Calculated properties

1. polar orthorhombic (Pca21) ZrO2 with Sc on 6.25% of the cation sites and compensating vacancies on 1.56% of the O sites, fully relaxed, single Zr30Sc2O63 SQS: hybrid DFT (HSE06) (remark: not checked against measurements) theoretical band gap (counting any defect levels) 5.01 eV
2. m-phase Hf0.5Zr0.5O2 (P21/c) with a titanium content of 6.25% of all cations, epitaxial constraint: polar phase (001), biaxial strain -1%, orientation of lowest energy for this phase, 1 SQS, Hf15Zr15Ti2O64: HSE06 on r²SCAN+rVV10 geometries (remark: not checked against measurements) theoretical band gap (counting any defect levels) 4.78 eV
3. perovskite SrTiO3 supercell of 4 formula units with 2 Ti replaced by Ta and 1 Sr removed, stress-free C2 structure, lowest-energy arrangement identified: r²SCAN+rVV10 (remark: not checked against measurements; its symmetry isn't settled) theoretical band gap 2.49 eV
4. HfO2 (Pca2₁) doped with Ti at 12.5% of the cation sublattice, (111) growth plane, +2% biaxial strain, disorder represented by a single quasi-random Hf28Ti4O64 supercell: DFT (PBEsol) (remark: not checked against measurements) theoretical band gap (counting any defect levels) 2.95 eV
5. polar orthorhombic (Pca21) ZrO2 with Al on 6.25% of the cation sites and compensating vacancies on 1.56% of the O sites, clamped to the polar phase's (001) plane at -1% biaxial strain, in its own lowest orientation, one quasi-random Zr30Al2O63 cell: r²SCAN+rVV10 (remark: not checked against measurements) theoretical band gap (counting any defect levels) 4.07 eV
6. orthorhombic LaYO3: DD-PBE0 on r²SCAN+rVV10 geometries theoretical band gap 6.80 eV
7. monoclinic HfO2 (P21/c) alloyed with Gd and Ta at 6.25% and 6.25% of the metal sites, respectively, fully relaxed, single Hf28Gd2Ta2O64 SQS: r²SCAN+rVV10 (remark: not checked against measurements; 4f levels left out) theoretical band gap (counting any defect levels) 4.12 eV
8. wurtzite-structure ZnO containing 8.33 at.% lithium and 8.33 at.% gallium relative to total cations, cell relaxed to zero stress, single Zn40Li4Ga4O48 SQS, all units switched together via the layered hexagonal phase: HSE06 on r²SCAN+rVV10 geometries theoretical band gap (at the transition state) 2.52 eV
9. layered hexagonal (held flat) GaN with Lu on 8.33% of the cation sites, clamped to the wurtzite phase's (0001) plane at +3% biaxial strain, one quasi-random Ga44Lu4N48 cell: DFT (r2SCAN) (remark: the same calculation in HSE06 missed its lab check) theoretical band gap (counting any defect levels) 1.82 eV
10. Sr-deficient SrTiO3 perovskite (1 Sr vacancy and 2 H on interstitial sites per 8 f.u.), configuration: lowest-energy found, stress: none, space group: Pm: DD-PBE0 on r²SCAN+rVV10 geometries (remark: not checked against measurements) theoretical band gap 3.63 eV
11. Ruddlesden-Popper Sr4Ti3O10 supercell (2 f.u.) containing 1 Al and 1 Nb on the Ti sublattice, lowest arrangement found, stress-free, space group Cmmm: HSE06 on r²SCAN+rVV10 geometries (remark: not checked against measurements) theoretical band gap 3.44 eV
12. polar orthorhombic (Pca21) Hf0.5Zr0.5O2 with Al on 12.5% of the cation sites and F on 6.25% of the anion sites, stress-free, one Hf14Zr14Al4O60F4 SQS, homogeneous ferroelectric reversal, oxygen shifting across the cation planes via the Pbcm phase: HSE06 on r²SCAN+rVV10 geometries (remark: a more distorted form of the stress-free polar phase is lower) theoretical band gap (at the transition state) 5.46 eV